Computed values

DFT-r2SCAN gives orthorhombic Au5Zn6Ga (Cmmm) an average Bader volume of Au of 20.2 Å^3, an average Bader volume of Zn of 11.8 Å^3 and an average Bader volume of Ga of 16.0 Å^3.